Computed values

At the ωB97X-D3(BJ) level, the gas-phase abstraction SiH(N(CH3)2)3 + NH2 → Si(N(CH3)2)3 + NH3 shows a r(Si–H) of the reacting bond in the first reactant of 1.49 Å, a Mayer bond order of the first reactant's reacting silicon–hydrogen bond of 0.97 and a Hirshfeld charge q_Si in reactant 1 of 0.41 e. According to detailed balance with unit sticking on r2SCAN+rVV10//rev-vdW-DF2, chd adsorbed on Si/Ti-terminated Ti5Si3(0001) (chd: 1,3-cyclohexadiene) (remark: the same calculation in rev-vdW-DF2 missed its lab check on binding energies; run without spin, with rev-vdW-DF2's change with spin added; the program warned about an electronic state) has a desorption rate constant at 200 °C, log10(k/s⁻¹) of -9.5, a desorption rate constant at 300 °C, log10(k/s⁻¹) of -4.6 and a desorption rate constant at 400 °C, log10(k/s⁻¹) of -1.2. At the r2SCAN level, Se impurity at the Σ9 (114)[1-10] symmetric tilt grain boundary in body-centered cubic Mo (one solute atom per 0.84 nm²) (remark: not checked against measurements) shows an E(solute at its as-cleaved free-surface site) − E(solute on a substitutional site in bulk Mo) of -4.57 eV. At the PBEsol on HSE06 geometries level, the La-Ti pair (LaZr–TiZr) in monoclinic zirconium oxide (P2_1/c) (charge 0, spin 1/2, about C1 symmetry, nucleus: Ti with 6 O at 1.85 to 2.14 Å, part of the defect, 2.89 Å from the atom with the most spin) (remark: a lower, rearranged state exists) shows a Voronoi spin population of the atom of -0.009 electrons. According to r2SCAN+rVV10, the reaction Sn* + 4 F* + 2 Htfac(g) → Sn vacancy + SnF2(tfac)2(g) + 2 HF(g) (tfac = trifluoroacetylacetonate) at a top Sn atom (originally bonded to 6 F) on SnF4(001) (1.65 nm² cell) (remark: this method missed its lab check on which materials etch) has a ΔE_overall per atom removed of 3.65 eV. According to harmonic transition-state theory on r2SCAN+rVV10//rev-vdW-DF2, the reaction AlH(Me-amd)* → Al(Me-amd)* + H* on Al-terminated NiAl(100) (Me-amd: N,N'-dimethylacetamidinate) (remark: the same calculation in rev-vdW-DF2 missed its lab check on barriers) has a log10 of the rate constant of the forward reaction in s⁻¹ at 200 °C of 4.5, a log10 of the rate constant of the forward reaction in s⁻¹ at 300 °C of 6.0, a log10 of the rate constant of the forward reaction in s⁻¹ at 400 °C of 7.1 and a log10 of the reverse reaction rate per site in s⁻¹ at unit coverages and 300 °C of 4.7. According to r2SCAN, a near-interface Si vacancy bearing 3 H atoms in the Si3N4/Si(001) stack (1.2 Å into the Si from interface 1) (remark: one site in one model; includes a wider rearrangement of the stack; its rebonding leaves an atom further out short of a bond; not checked against measurements) has an energy released on binding 3 free H atoms at constant charge 0 of 8.27 eV. At the DD-r2SCAN + one-dimensional multiphonon theory with HSE06 coupling level, Ge substituting for Mg (GeMg) in periclase (magnesia) (net spin 1 μB at charge +1 and 0 μB at charge 0) (remark: one charge is never the lowest (negative U); other routes probably dominate; such values missed their lab check badly, and real capture can be far faster) shows an electron trapping cross-section at 300 K, direct multiphonon mechanism, trap charge +1 before capture of 1.3e-17 cm². According to ωB97X-D3(BJ), the gas-phase oxidative addition of CH3CH2I to Mo(CH2CHCHCH2)2 to form Mo(CH2CHCHCH2)2(C2H5)I has a Hirshfeld charge q_Mo in reactant 1 of 0.45 e, a R_C–I (reacting bond in reactant 2) of 2.13 Å, a Mayer bond index for the C-I bond that reacts in the second reactant of 1.03 and a Hirshfeld partial charge on C at the reaction site of the second reactant of -0.08 e. According to rev-vdW-DF2//r2SCAN+rVV10, the reaction O-H* + ZnEt2 → O-ZnEt* + C2H6 (first ligand exchange) on Si0.5Ge0.5(100), with OH on each dimer's Si and H on its Ge, on alternate sides of the row (1.22 nm² cell) (remark: r2SCAN+rVV10 missed its lab check on barriers; one random arrangement of the alloy) has an activation energy from the adsorbed state of 0.77 eV, a transition-state energy relative to the separated reactants of 0.12 eV, a reverse barrier height with respect to the products in their adsorbed state of 1.68 eV and an overall kinetic barrier for reaction and desorption (largest cumulative climb between any state and a later one) of 0.77 eV. At the PBEsol on r2SCAN+rVV10 geometries level, a freestanding (011)-oriented HfO2 thin film 8 cation layers thick, cut from the ferroelectric orthorhombic Pca2_1 phase (polar axis c, with 1 × (O replaced by N on the positive face and O replaced by F on the negative face) per 37 Å² cell) (remark: not checked against measurements; the bare film is only metastable) shows an energy change from the bare film (per pair of charges put on the faces, taking up HF and NH3 and giving off H2O, negative if favorable) of -0.117 eV. At the HSE06-D3(BJ)//r2SCAN+rVV10 level, a neutral S atom on Si's site in clean Si(001)-2×1 (2.36 nm² cell) (remark: r2SCAN+rVV10 missed its lab check; its electronic state is in doubt; the reference's carrier lies at the surface, so it depends on that one's depth) shows a segregation energy from the ninth to the top atomic layer, negative if favourable of -3.28 eV, an E_seg(9→2), negative = favourable of -1.37 eV, a ΔE_seg (L9 → L3, sub-dimer-row site), <0 favourable of -1.30 eV and an energy change on moving the atom from the ninth to the fourth layer, between dimer rows of -0.21 eV.